Crystal	Case	Method	Remark	Result
OH-terminated amorphous SiO2 (4.1 OH nm⁻²)	Si atom (in Cl4Si2; bonded to Cl and Si, and to 2 O of the surface) of the adsorbed product of the step O-H* + O-Si(SiCl3)Cl2* → (O)2Si(SiCl3)Cl* + HCl (earlier: Si2Cl6 binds at O-H and loses Cl as HCl; SiCl3 = trichlorosilyl), 0.69 nm⁻² coverage	r²SCAN+rVV10	one small patch, and a learned potential made the glass; the surface is metastable, as it has a lower form; the product may have lower forms	bond length d(Si-Cl) 2.04 Å; interatomic distance between bonded Si atoms 2.34 Å; interatomic distance of the Si-O bond (adsorbate to substrate) 1.64 Å; Δz above the uppermost heavy atom of the adsorbate-free surface 0.1 Å
Si(100)-(2×1) with two Cl atoms per dimer, one at each end	surface Si atom (bonded to Cl and 2 Si, and to Cl of the adsorbate; 2.0 Å below the adsorbate-free surface's top heavy atom) beside reacted Cl2 (split into 2 × Cl (on Si)), 0.85 nm⁻² coverage	r²SCAN+rVV10	other products may be lower	bond length d(Si-Cl) 2.04 Å; length of the shortest silicon–silicon bond 2.32 Å; longest Si–Si bond length 2.34 Å; d(Si–Cl_ads) 2.07 Å